Q: What does r2SCAN meta-GGA give for a (1 1 0)-oriented Zn₂Sn₂AsP₃ surface [C2] (remark: may be polar)?
A: The surface energy is 0.89 J/m2.

Task: estimate the r²SCAN+rVV10 result for a (1 1 1)-oriented Ce₅Zr₃O₁₆ surface [C222].
Answer: surface energy 1.38 J/m2

Task: estimate the r²SCAN+rVV10 result for a (1 0 0)-oriented B1 lanthanum arsenide surface.
Answer: surface energy 0.77 J/m2

Task: estimate the r2SCAN meta-GGA result for the (111) surface of La2MgRu2 [C2/c].
Answer: surface energy 0.93 J/m2

Task: estimate the r2SCAN meta-GGA result for a (0 1 0)-oriented Tb₂Ir₂Pb surface [C2/c].
Answer: surface energy 1.09 J/m2

Task: estimate the r2SCAN meta-GGA result for the (001) surface of Ir2TaGa [P4/mmm].
Answer: surface energy 2.02 J/m2

Task: estimate the r2SCAN meta-GGA result for a (1 1 1̄)-oriented Be₈Cd₈Ge₁₆BiP₃₁ surface [P1].
Answer: surface energy 0.81 J/m2

Q: What does r²SCAN+rVV10 give for a (1 1 2)-oriented Cu₄ZrTe₄ surface [I4̄2m]?
A: The surface energy is 0.61 J/m2.